DFT results

At the DFT (r2SCAN) level, an O atom (bonded to 3 Zn; 2.86 Å from the defect) at interstitial H (charge -1; as H on metal; nearest metals Zn at 1.7 Å, Zn at 1.7 Å, Zn at 2.8 Å, Ga at 2.8 Å and Zn at 3.1 Å) in amorphous Ga-Zn-O with Ga:Zn = 1:2 (remark: not checked against measurements; a learned potential made the glass; usually not the lowest form at this charge; without the cell's charged background, about 0.2 eV higher per unit of positive charge; with the core hole its sign may differ) shows an O 1s BE shift (initial state only) vs. mean O BE of the defect-free film of -0.72 eV and an O 1s binding energy shift without final-state effects, relative to the same atom in the absence of the defect of -0.19 eV.
According to ωB97M-V//r2SCAN+rVV10, the reaction O-H* + SiMe3Cl + NMe3 → O-SiMe3* + NMe3·HCl (first ligand exchange) on α-cristobalite SiO2(101) with 4.9 single silanols per nm² (1.63 nm² cell) (remark: r2SCAN+rVV10 missed its lab check on barriers; a lower path may exist; the relay never takes the proton) has an Ea from the adsorbed state of 1.22 eV, a saddle-point energy relative to the separated reactants of -0.22 eV and an Ea,rev (from adsorbed products) of 1.19 eV.
At the HSE06 ΔSCF on r2SCAN geometries level, an In atom (neighbours O at 2.03, 2.05, 2.15, 2.20 and 2.22 Å; nearest metal In at 3.12 Å; 2.31 Å from the defect) at an O vacancy (charge +2; the missing O was bonded to 4 In; nearest metals In at 1.9 Å, In at 2.3 Å, In at 2.6 Å, In at 2.8 Å and In at 3.0 Å) in In2O3 with an amorphous structure (remark: not checked against measurements; a learned potential made the glass; without the cell's charged background, about 0.2 eV higher per unit of positive charge) shows an EB(In 3d) − ⟨EB(In 3d, defect-free film)⟩ of 0.50 eV.
At the r2SCAN-D4//ωB97X-D3(BJ) level, the gas-phase dissociative ionization e⁻ + Zr(MeCp)2(OMe) → Zr(MeCp)(OMe)⁺ + MeCp + 2 e⁻ (remark: not checked against measurements) shows a 0 K thermochemical threshold energy of 9.88 eV.
At the RPBE on rescaled r2SCAN geometries level, the Cl-N pair (Cl on Cu's site and interstitial N) in Cu (space group Fm-3m) (108-site supercell) (remark: not checked against measurements) shows a binding energy (most stable structure identified, positive for attraction and negative for repulsion) of 0.262 eV.
At the r2SCAN+rVV10 level, a single Cu adatom on bare rutile TiO2(110) (remark: may depend on the cell and k-mesh; depends on the slab's thickness) shows a shortest adatom–O bond length at the saddle point of the hop with the lowest activation energy of 1.90 angstrom, a hTS of the easiest hop (zero at the clean surface's outermost atom) of 0.56 angstrom, a Bader charge at the transition state for the most favourable hop of 0.76 e and an absolute value of the Hirshfeld-projected spin moment on the adatom, easiest-hop TS of 0.00 μ_B.
At the B3LYP-D4/C-PCM level, the first transition state for Si–O bond cleavage in Si(OH)3-OSiF3 (SiO2 cluster model) by H3PO4 in water (3 further explicit waters, etchant at 1 mol/L, associative path; at this point: Si-O forms) shows a Si(central)–O(leaving) bond length of 1.692 angstrom, a modulus of the imaginary frequency ωi of 139 cm⁻¹, a forming Si–O bond distance of 2.315 angstrom and an angle θ between the incipient bond and the bond to the leaving group (LG) of 176 degrees.
At the DFT (r2SCAN) level, interstitial Rh in amorphous Ni60Nb40 (relaxed from the largest voids, site-averaged) (remark: not checked against measurements; a learned potential made the glass) shows an insertion energy relative to bulk Rh of -0.28 eV.
At the rev-vdW-DF2 level, atomic hydrogen adsorbed on rhodium (111) with hydrogen preadsorbed at 12.7 atoms/nm² (1.57 nm² of surface per periodic cell) (remark: this method missed its lab check on clean surfaces; the clean surface's cell may differ in width) shows a change in adsorption energy relative to the clean surface (positive = weaker binding) of 0.06 eV.
At the harmonic transition-state theory on rev-vdW-DF2 level, the reaction cyclo[C(CCH)CHCH(O)CHCH]* → cyclo[C(CC)CHCH(O)CHCH]* + H* on Ru(10-11) (remark: this method missed its lab check on barriers) shows a log10 of the rate constant of the forward reaction in s⁻¹ at 200 °C of 6.7, a log10 of the rate constant of the forward reaction in s⁻¹ at 300 °C of 7.9, a log10 of the rate constant of the forward reaction in s⁻¹ at 400 °C of 8.7 and a log10(k_rev/s⁻¹) at 300 °C, per site at unit coverages of 6.1.
According to r2SCAN ΔSCF on r2SCAN+rVV10 geometries, a Hf atom (in ClHHfO; bonded to O and Cl, and to 2 O of the surface) of the adsorbed product of the step (O)2HfCl2* + H2O → (O)2HfCl(OH)* + HCl (earlier: HfCl4 binds at O-H and loses Cl as HCl, then the grafted group loses Cl as HCl to another O-H) on hydroxyl-covered monoclinic HfO2(-111) with OH densities of 2.3 nm⁻² (terminal) and 2.3 nm⁻² (bridging) (adsorbed at an areal density of 0.76/nm²) (remark: its lab check passed, but had no case like this; its calibration, in a metal, may not carry over; the product may have lower forms; less sure for a transition metal in a compound) has a Hf 4f7/2 BE (vs. E_vac of the adsorbate-free surface, one-point calibration to experiment) of 21.76 eV.
According to HISS, H_i near the m-HfO2(001)/a-SiO2 interface (0.5 Å deep in the amorphous SiO2 measured from interface #1, number of bonds: 1 to O for charge +1 e, 2 to Hf for charge -1 e) (remark: one site in one model; the H stays a proton, with its electrons on the stack's own atoms; its depth differs with its charge; the same calculation in HSE06 missed its lab check) has a U_eff (q = 0) of -2.27 eV.